Compound; Space group; Theory; Remark; net magnetization [μB/atom]
HfNa2Te3; C2/c; r²SCAN+rVV10; -; 0.00
BiCu23GaAs7S32; P-42m; r²SCANh; -; 0.00
CuScTi2S6; Cm; r2SCAN; -; 0.00
Ni2Ti3Si3; Cmcm; r2SCAN; -; 0.00
GaC5NH5I3; P-1; r²SCAN+rVV10; -; 0.00
monoclinic Cu2SiS3; Cc; HSE06; -; 0.00
In2Mo2Nb3B5; Cmcm; r²SCAN+rVV10; -; 0.00
FeZn2Li3O6; C2/m; r²SCAN+U; -; 0.00
ZrBi3; I4/mcm; r²SCAN+D4; the magnetic order is undecided; 0.08
Cu5O6; P-1; r²SCAN+U+rVV10; -; 0.00
Cs2SnF4; I4/mmm; r2SCAN; -; 0.00
BaLa2V2O7; I4/mmm; r2SCAN; -; 0.00